First-principles data

At the DFT (r2SCAN) level, the (111) facet of Nb1 Ta1 (space group P4_2/mmc) shows a work function of 3.73 eV.
According to DFT (r2SCAN), the (01-18) surface of SrY2Rh9 (space group R-3m) has a work function of 3.83 eV.
According to DFT (r2SCAN), the (013) surface of HfNiSi (space group Pnma) (no spin) has a work function of 4.23 eV.
At the r2SCAN+rVV10 level, the (001) facet of Se4 Ti1 Zr1 (space group P2/m) shows a work function of 5.59 eV.
At the DFT (r2SCAN) level, the (100) facet of Mg1 Mn1 O4 (space group P-1) shows a work function of 6.00 eV.
At the DFT (r2SCAN) level, the (201) facet of Hf1 W7 (space group C2/m) shows a work function of 4.73 eV.
At the DFT (r2SCAN) level, the (110) facet of Pd2 Y3 (space group P4/mbm) shows a work function of 2.97 eV.
At the DFT (r2SCAN) level, the (103) facet of Si16 Ta7 W1 (space group F222) shows a work function of 4.72 eV.
According to DFT (r2SCAN), the (112) facet of Ni2 Tb2 Zn1 (space group Immm) (non-spin-polarized) has a work function of 3.37 eV.
According to DFT (r2SCAN), the (01-12) facet of Ac3 O4 (space group P-3m1) has a work function of 2.17 eV.
At the DFT (r2SCAN) level, the (114) facet of Ru1 Sn4 Sr1 (space group I4/mcm) shows a work function of 3.70 eV.
According to DFT (r2SCAN), the (113) facet of Li1 Os4 Ta3 (space group P4/mmm) has a work function of 4.29 eV.
At the DFT (r2SCAN) level, the (102) facet of Au1 Rh1 Sn4 (space group P4/mmm) shows a work function of 4.28 eV.
According to DFT (r2SCAN), the (01-12) surface of Rh3Ge2 (space group P-3m1) has a work function of 4.78 eV.
According to DFT (r2SCAN), the (331) facet of full-Heusler Ru2TiGe has a work function of 4.28 eV.
According to r2SCAN+rVV10, the (310) surface of Nb2VAl (space group Fm-3m) has a work function of 4.03 eV.
At the DFT (r2SCAN) level, the (111) facet of Ag1 Ni2 O4 (space group P2/m) shows a work function of 5.72 eV.
According to r2SCAN+rVV10, the (211) surface of RuPtAs (space group Fm-3m) has a work function of 4.74 eV.
According to DFT (r2SCAN), the (100) facet of Mo3 Sb1 (space group Pm-3n) has a work function of 4.13 eV.
At the DFT (r2SCAN) level, the (103) surface of Fe3Ga2 (space group I4/mmm) shows a work function of 4.25 eV.
At the DFT (r2SCAN) level, the (10-10) facet of Al9 Co2 La1 (space group P6/mmm) (non-spin-polarized) shows a work function of 3.86 eV.
At the DFT (r2SCAN) level, the (11-1) facet of Fe4 Ga1 Mn1 (space group P-1) shows a work function of 4.15 eV.
According to DFT-LDA, the (001) facet of Au1 Zr1 (space group P4/nmm) has a work function of 5.16 eV.
At the DFT (r2SCAN) level, the (110) facet of Nb1 Pt1 (space group Pmmm) shows a work function of 4.65 eV.